Calculated properties

Within HSE06, Cu_i in ZrO2 in Pca2_1 (remark: further charges may be stable) is found to have a zero-phonon line for electron capture in charge state +2 of 3.41 eV, a reorganization energy for electron capture by the q = +2 defect of 1.25 eV, an emission peak energy for radiative electron capture in charge state +2 of 2.16 eV and an emission FWHM at 300 K for electron capture in charge state +2 of 0.74 eV.

The (21-31) surface of HfTe in P-6m2 (ending in Hf over Te and, on the other side, ending in Te over Hf) was studied in r²SCAN, where its mean surface energy γ equals 0.87 J m⁻² and its half the trace of the mean surface stress tensor (tensile positive) equals 1.4 N/m.

Within r2SCAN+rVV10, the (111) surface of rock-salt EuS in Fm-3m (outermost layer half a plane of Eu, subsurface S) is found to have a local magnetic moment of the topmost Eu atoms of 6.81 μ_B.

A neutral B vacancy in FeB4 in Pnnm (site 4g at 0.25 0.69 0, B-rich) was studied in r²SCAN, where its E_f equals -0.5 eV.

The (102) surface of HgCdSe2 in I-42d (outermost layer HgCdSe2, subsurface HgCdSe2, from the bulk band edges) was studied in HSE06, where its E_vac − E_CBM equals 5.3 eV.

Within r2SCAN+rVV10, the (010) surface of Bi2SeS2 in Immm (outermost layer Bi2SeS2, subsurface Bi2SeS2) is found to have a specific surface energy of 0.3 J m⁻².

Li_Ca in CaGe4O9 in C2 (in the growth that favours it most) was studied in r2SCAN with HSE06 band edges, where its defect formation energy at mid-gap equals 1.24 eV.

Mo on Al's site in wurtzite AlN in P63mc (in the growth that favours it most) was studied in r2SCAN with HSE06 band edges, where its defect formation energy at mid-gap equals 2.50 eV.

Within PBE0, the (V_Si + H_i) complex in Si2N2O in Cmc2_1 (remark: the host may rearrange around v_Si–H_i(-1); the host may rearrange around v_Si(-2); v_Si can rearrange into a lower defect) is found to have an association energy for V_Si^{2-} + H_i^{+} ⇌ (V_Si–H_i)^{-} (isolated defects minus complex) of 3.52 eV.

Within r²SCAN, the (001) surface of LaPd4In2 in I4/mmm (outermost layer half a plane of In, subsurface LaPd4) is found to have an average surface stress (fxx + fyy)/2 (positive in tension) of 0.1 N/m.

V_Te in MgZnTeSe in R3m was studied in r2SCAN+rVV10 with HSE06 band edges, where its FWHM at 300 K of the luminescence from hole capture by a centre of charge +1 equals 0.53 eV.

Interstitial H in SrBiS2F in P4/nmm was studied in r2SCAN+rVV10 with HSE06 band edges (remark: By its imaginary polar vibration the perfect crystal would distort at 0 K, and these numbers are for the undistorted form), where its (+/0) charge transition level above the VBM equals 1.22 eV and its (+/0) charge transition level below the CBM equals 0.00 eV.

Within HSE06, the (100) surface of SrCaCoF7 in Pnma (outermost layer F, subsurface CaF4, from the bulk band edges) is found to have an E_vac − E_CBM of 5.4 eV.

The (11-20) surface of La10Si8O3 in P6/mmm (outermost layer half a plane of Si, subsurface La4Si2O) was studied in r²SCAN, where its WF equals 3.3 eV.

Within r2SCAN with HSE06 band edges, O_i in RbYO2 in R-3m (in the growth that favours it most) (remark: further charges may be stable) is found to have a defect formation energy at mid-gap of 2.16 eV.

V_S^{0} in olivine Mn2GeS4 (site 4c at 0.09 0.25 0.78, S-rich) was studied in r²SCAN, where its E_f equals 1.6 eV.